Calculated properties

Q: What does r2SCAN give for Hg6TeSSe4 (Cm)?
A: The modulus of rigidity (Hill average) is 13.26 GPa, the E_VRH is 36.46 GPa, the mixing energy relative to Hg3SSe2 and Hg3TeSe2 in the Cmc21 structure is 4.912 meV atom⁻¹, the ν (Hill average) is 0.375, the polycrystalline P-wave velocity is 2.929 km/s and the transverse elastic wave velocity in the polycrystal is 1.309 km/s.

Task: estimate the r²SCAN+SOC result for a scandium-for-zirconium substitution (8-fold site) in Zr5Pb3 (P6_3/mcm) (sublattice concentration 1/20).
Answer: DOS within ~0.4 eV of E_F 0.665 states/eV per atom

Task: estimate the HSE03 result for TaMo3Se4Te4 (P1).
Answer: DOS within ~0.4 eV of E_F 0.288 states/eV per atom

Q: What does r2SCAN give for an indium-for-cadmium substitution (site 2 of 3) in Cd3Zn3Se5Te (Cm) (sublattice concentration 1/9)?
A: The computed largest gap near E_F is 1.066 eV and the computed electronic gap between occupied and empty levels is 0.000 eV.

Task: estimate the vdW-DF2 result for V3CrAl5 (Imm2) (remark: doubtful: the cell isn't fully relaxed).
Answer: volume 14.6 Å^3/atom

Task: estimate the r²SCAN+D3(BJ)-ATM+SOC result for HfNbZn2 (P4/mmm).
Answer: DOS within ~0.4 eV of E_F 0.563 states/eV per atom

Q: What does LDA give for a (100) slab of CaPdCuGa2 (I-4m2) (6.4-Å-thick slab) (remark: doubtful)?
A: The DOS within ~0.2 eV of E_F is 0.520 states/eV per atom.

Task: estimate the GAM result for a (100) slab of ordered BaS0.2Se0.8 (Immm) (4.6-Å-thick slab).
Answer: computed minimum vertical band gap 2.082 eV

Task: estimate the PBEsol+DMFT result for a (10-10) slab of AgMnSe2 (P-3m1) (9.8-Å-thick slab).
Answer: largest lasting magnetic moment of any d shell in the paramagnetic regime 4.250 μB and instantaneous d-shell moment (maximum over sites) 4.324 μB

Q: What does HSE06 give for TiCu3Al2 (P6_3/mmc)?
A: The computed electronic band gap is 0.00 eV.

Task: estimate the HSE06 result for a (010) slab of SrHOBr (C2/m) (6.4-Å-thick slab).
Answer: EA 1.45 eV

Q: What does r²SCAN+SOC give for neutral gold on the aluminum site in ZrNiAuAl (P-6m2) (32-atom supercell, referenced to the pure elements) (remark: doubtful: it includes the strain energy of another functional's geometry)?
A: The formation energy E_f is 1.12 eV.

Q: What does HSE06+D3(BJ) give for a sheet of Ta2CrS6 (C2/m) (2 layers)?
A: The computed electronic band gap is 0.00 eV.

Q: What does r2SCAN give for CaNiAl (Pbcm)?
A: The DOS within ~0.4 eV of E_F is 0.485 states/eV per atom.

Task: estimate the r²SCAN+D3(BJ)-ATM result for an atomically thin sheet of HfVS2Se2 (Cm) (2-layer).
Answer: total magnetic moment per atom 0.18 μB/atom

Task: estimate the vdW-DF3-opt2 result for a neutral palladium vacancy defect (next to 2 Se and 4 Te) in ordered PdTe1.5Se0.5 (P2_1) (24-atom supercell, referenced to the pure elements) (remark: doubtful: it includes the strain energy of another functional's geometry).
Answer: formation energy E_f 1.03 eV